asymmetric Σ3 (22$\bar{1}$)/(001)[1$\bar{1}$0] tilt grain boundary in CsCl-type RuAl by PBEsol + Landauer transport (remark: the same calculation in r2SCAN missed its lab check on pure metals' clean boundaries) => specific resistance 1.62 fΩ m², mean electron reflection probability (incident from the (22-1) grain) 69.5 %, mean electron reflection probability (incident from the (001) grain) 66.9 %, Landauer conductance per area 0.4211 ×10¹⁵ S/m²
the asymmetric 103° grain boundary (1 3 -3)/(2 0 -3) in C54 TiSi2, with a the shortest axis and c the longest by LAK + Landauer transport (remark: the same calculation in r2SCAN missed its lab check on pure metals' clean boundaries; a form of nearly equal energy has another resistance) => specific resistance 1.42 fΩ m², mean electron reflection probability 47.1 %, Landauer conductance per area 0.3311 ×10¹⁵ S/m²